Calculated properties

amorphous ternary oxide containing indium and gallium in a mole ratio of 1 to 1, O atom (of a hydroxyl; neighbours In at 2.13 Å (which has 6 O), In at 2.16 Å (5 O), Ga at 2.28 Å (6 O); H at 0.985 Å; 0.99 Å from the defect) at interstitial H (charge +1; as a hydroxyl; nearest metals In at 2.6 Å, Ga at 2.8 Å, In at 2.8 Å, Ga at 3.0 Å and Ga at 3.0 Å)
functional: LAK on r2SCAN geometries
remark: such values missed their lab check; a learned potential made the glass
oxygen-17 quadrupolar coupling C_Q: -5.79 MHz
η (EFG): 0.14

InGaZnO4 in a low-density amorphous state at 5.24 g/cm³, O atom (bonded to 2 In and 1 Zn; 2.97 Å from the defect) at an O vacancy (charge +2; the missing O was bonded to 1 In, 2 Ga and 1 Zn; nearest metals Ga at 1.9 Å, Ga at 2.0 Å, Zn at 2.1 Å, In at 2.5 Å and Zn at 3.7 Å)
functional: r²SCAN
remark: such values missed their lab check; a learned potential made the glass; includes a lasting rearrangement of the glass
oxygen-17 quadrupolar coupling C_Q: 4.15 MHz
η (EFG): 0.53

amorphous oxide with a metal composition of In:Ga:Zn = 2:3:1, O atom (neighbours Ga at 1.90 Å (which has 4 O), Ga at 1.93 Å (5 O), Ga at 1.94 Å (5 O), Ga at 2.31 Å (4 O); 2.61 Å from the defect) at interstitial H (charge -1; as H on metal; nearest metals Ga at 1.6 Å, Zn at 1.7 Å, Ga at 2.5 Å, Ga at 3.0 Å and In at 3.0 Å)
functional: r²SCAN
remark: such values missed their lab check; a learned potential made the glass; usually not the lowest form at this charge; includes a lasting rearrangement of the glass
oxygen-17 quadrupolar coupling C_Q: 3.91 MHz
η (EFG): 0.52

amorphous oxide with a metal composition of In:Ga:Zn = 3:1:2, O atom (bonded to 2 In and 1 Zn; to 2 In and 2 Zn without the defect; 2.79 Å from the defect) at an O vacancy holding one H (charge -1; as H on metal; the missing O was bonded to 2 In and 2 Zn; nearest metals In at 1.3 Å, In at 1.7 Å, In at 2.8 Å, Zn at 3.8 Å and Ga at 3.8 Å)
functional: HSE06 on r2SCAN geometries
remark: such values missed their lab check; a learned potential made the glass; metals trap two of the electrons, and in HSE06 such forms are almost never as stable as charge +1
oxygen-17 quadrupolar coupling C_Q: 5.50 MHz